Computed values

crystal & space group & theory & electron DOS effective mass [m_e] & CB effective density of states at room temperature [cm⁻³] & gap to the next-higher conduction band [eV] & hole effective mass [m_e] & hole density-of-states effective mass [m_e] & effective density of states for holes at room temperature [cm⁻³] \\
\hline
GaNaO$_{4}$Pd & Imma & r2SCAN & 0.81 & 1.8e+19 & 0.39 & 3.1 & 3.2 & 1.5e+20 \\